Computed values

compound, case, functional, remark, result
a parallel bilayer of GaS in AbbA AbbA stacking, "under a vertical pressure of 8 GPa, sites lettered from the bottom, anions in capitals", HSE06-D3(BJ) on r2SCAN+rVV10 geometries, "not checked against measurements; sensitive to the layer spacing, which this method didn't relax", energy or enthalpy relative to AbbA BccB stacking 420.69 meV per unit cell
parallel GaSe bilayer at 50% of the interlayer displacement from AbbA BccB to AbbA CaaC stacking, "out-of-plane pressure of 1 GPa, stacking labeled bottom to top, anions in uppercase", LDA, not checked against measurements, energy or enthalpy relative to AbbA BccB stacking 24.52 meV per unit cell; vdW gap d_vdW (atomic plane to atomic plane) 3.064 Å